Calculated properties

* 1T-MnO2 (space group P-3m1, #164): r2SCANh theoretical least direct gap 3.53 eV, density 4.38 g/cm³, energy above competing phases 73 meV/atom [measured: MnO2 (phase not stated): density = 4.9 g/cm³ (specific gravity); MnO2 (pyrolusite, P42/mnm): band gap = 0.25 eV]
* Zr8Ru2N5 (space group P4/nmm), (001) surface: r²SCAN surface energy 1.33 J/m2
* GdNaCs2HF5 (space group P3m1, #156), (0001) surface plane: r²SCAN surface energy 0.37 J/m2
* Ga3CdY2Ge (space group Cmcm, #63), (190) surface plane: r²SCAN surface energy 0.90 J/m2
* Ta6Ag2N5 (space group P-3m1, #164): DFT-LDA density 14.78 g/cm³, energy above competing phases 149 meV/atom, states at Fermi level 0.28 per eV per atom
* TaYC2 (space group Pnma, #62): r²SCAN formation energy -0.60 eV/atom
* CdPt4NaSi2 (space group I4/mmm, #139): r²SCAN volume 16.8 Å³/atom
* Ga4Au2Ru2Cs (space group I4/mmm, #139): a learned potential, on slabs that it relaxed and DFT didn't mean surface energy of the equilibrium shape, from slabs that a learned potential relaxed and DFT didn't 0.76 J/m², share of the equilibrium shape on its main form of face, from slabs that a learned potential relaxed and DFT didn't 47 %, flatness of the equilibrium shape, from slabs that a learned potential relaxed and DFT didn't 2.47, elongation of the equilibrium shape, from slabs that a learned potential relaxed and DFT didn't 1, sphericity of the equilibrium shape, from slabs that a learned potential relaxed and DFT didn't 0.83
* Hf4Sc2BaSe12 (space group P-31m, #162): r2SCAN+rVV10 volume 27.6 Å³/atom
* 6H-SiC (space group P63mc, #186): a calculation of effective masses (r2SCAN on HSE06's structure, without spin-orbit coupling) distance from the electrons' edge to the other spin's 0.00 eV, electrons' distance to the next band at their edge 0.22 eV, holes' least distance to the next band, among the states near their edge 0.00 eV, hole mass in the lightest direction 1.19 mₑ, hole mass in the heaviest direction 1.21 mₑ, distance from the holes' edge to the other spin's 0.00 eV [measured: hole mass = 1 m_e (6H, p-type, Hall measurements)]
* InNi4Ca (space group F-43m, #216): r²SCAN bulk modulus 128 GPa
* Rb2PdGeO4 (space group P42/n), (111) surface: r²SCAN ionization potential 2.77 eV